Calculated properties

diamond cubic Si (Fd-3m), complex of interstitial Ni and Sn at a substitutional site, q = +1, S = 1/2, approximate Cs symmetry | r²SCAN on HSE06 geometries (remark: sensitive to the k-mesh) | total spin population on the Ni atoms 0.17 electrons | total spin population on the Si atoms 0.76 electrons | total spin population on the Sn atoms 0.08 electrons